At the r2SCAN-L level, Al4Co2CuMo in R-3m shows a formation energy from the elements of -0.26 eV per atom. At the GGA-PBEsol level, C2Hf3 in P-3m1 shows a formation energy from the elements of -0.83 eV per atom. At the mBEEF level, Ga6ScY in P4/mmm (remark: doubtful: it includes the strain energy of another functional's geometry) shows a formation energy from the elements of -0.56 eV per atom. According to DFT-LDA, CaYIr2Ga in Imm2 (remark: doubtful: it includes the strain energy of another functional's geometry) has a formation energy from the elements of -0.72 eV per atom. According to AM05, SSeZn2 in Cm (Cm ordered phase, 44% dissimilar pairs) (remark: doubtful: it includes the strain energy of another functional's geometry) has a formation energy from the elements of -0.69 eV per atom. At the TM level, BeSiSb2 in Aem2 shows a formation energy from the elements of 0.15 eV per atom. At the HSE level, USb2 (uranium diantimonide) in Pnma (remark: doubtful: it includes the strain energy of another functional's geometry) shows a formation energy from the elements of -0.73 eV per atom. Experiment gives USb2 (P4/nmm) a formation enthalpy of -176 kJ/mol (298 K). At the LAK level, AlCu2Ti in P4/mmm (remark: doubtful: it includes the strain energy of another functional's geometry) shows a formation energy from the elements of -0.19 eV per atom. At the PET-OMat-S (machine-learned potential) level, Ta4W in I4/m shows a formation energy from the elements of -0.05 eV per atom. At the AM05 level, MgNbO6V in Cm (remark: doubtful: it includes the strain energy of another functional's geometry) shows a formation energy from the elements of -2.51 eV per atom. At the PET-OMat-S (machine-learned potential) level, Br2ClCs2ISn in Pm shows a formation energy from the elements of -1.42 eV per atom. At the DFT-LDA level, FeHfO6Sr2 in Fm-3m (remark: doubtful: it includes the strain energy of another functional's geometry) shows a formation energy from the elements of -3.19 eV per atom. According to r²SCAN, Pb2S6SnZn3 in P3m1 (remark: doubtful: it relaxed to a cell whose proportions differ from the given one's by over 8%) has a formation energy from the elements of -0.62 eV per atom. At the OFR2 level, Ge5P8Zr in I-4 (remark: doubtful: it includes the strain energy of another functional's geometry) shows a formation energy from the elements of 0.03 eV per atom. At the LAK level, KO3Ru in Pm-3m shows a formation energy from the elements of -1.41 eV per atom. According to PET-OMat-S (machine-learned potential), IrLiSnTi in F-43m has a formation energy from the elements of -0.69 eV per atom. According to DFT-LDA, WS3 in Pm-3m has a formation energy from the elements of -0.13 eV per atom. At the HSE level, SSc4W3 in Cmmm shows a formation energy from the elements of 0.39 eV per atom. According to GGA-PBEsol, Co2Fe5 in C2/m has a formation energy from the elements of 0.00 eV per atom. According to SCAN, Ge4MnNi in P4/mmm (remark: doubtful: it includes the strain energy of another functional's geometry) has a formation energy from the elements of -0.04 eV per atom. According to r²SCAN, Ag4MgPd4 in I4/mmm has a formation energy from the elements of -0.20 eV per atom. According to r²SCAN, Gd4PSnTe2 in P2/m (remark: doubtful: it includes the strain energy of another functional's geometry) has a formation energy from the elements of -1.45 eV per atom. According to PET-MAD-S 1.6 (machine-learned potential), gamma-Nb4N3 in I4/mmm has a formation energy from the elements of -1.15 eV per atom. At the r²SCAN level, W4Fe in I4/m shows a formation energy from the elements of 0.16 eV per atom. According to MACE-MPA-0 (machine-learned potential), As2Co2FeMn in Pmc21 has a formation energy from the elements of -0.21 eV per atom. At the OFR2 level, Ti3Ru2Fe in P4/mmm (remark: doubtful: it includes the strain energy of another functional's geometry) shows a formation energy from the elements of -0.65 eV per atom. According to r²SCAN, Ba4Pd in Pm-3m has a formation energy from the elements of -0.25 eV per atom. At the MACE-MPA-0 (machine-learned potential) level, La2O6PdZn in R-3 shows a formation energy from the elements of -2.31 eV per atom. At the r2SCAN+SOC level, NY5 in R-3m (remark: doubtful: it includes the strain energy of another functional's geometry) shows a formation energy from the elements of -0.60 eV per atom. At the GGA-PBEsol level, AlAu2CuTe4 in Aem2 shows a formation energy from the elements of -0.08 eV per atom. According to r²SCAN, Cd4SSe2Te in I-42m has a formation energy from the elements of -0.70 eV per atom. At the MACE-MPA-0 (machine-learned potential) level, Sc4Al3Ge in Pmm2 shows a formation energy from the elements of -0.50 eV per atom.